Computed values

MnNi2Ga3(1 1 0) surface (P4/mmm, No. 123), 3.9-Å-thick slab by DFT-r2SCAN -> mean distance to the closest neighbouring atom 2.482 Å, vertical distance between the film's topmost and bottommost nuclei 2.573 Å, smallest interatomic separation 2.415 Å
Mg2Zr2Ti(1 1 0) surface (I4/mmm, No. 139), 4.3-Å-thick slab by r²SCAN+D3(BJ)-ATM -> work function Φ 3.6 eV
RbLiTe (P4/nmm, No. 129) by PET-OMat-S (machine-learned potential) -> volume 33 A^3/atom
CsRbHgSn (Amm2, No. 38), neutral cesium monovacancy (V_Cs), 32-atom cell, μi = μi(pure element) by SOGGA (remark: doubtful: it includes the strain energy of another functional's geometry) -> E_form 1.1 eV